Computed values

crystal, space group, method, S1 exciton transition energy (minimum direct HSE06 gap − Eb) [eV]
Cs3Rb(TeO3)2, P321, derived from HSE06 and from the Bethe-Salpeter equation (on r2SCAN's bands), 3.10
RbNaSiO3, P21, derived from HSE06 and from the Bethe-Salpeter equation (on r2SCAN's bands), 4.97
boron nitride (BN), R3m, derived from HSE06 and from the Bethe-Salpeter equation (on r2SCAN's bands), 4.68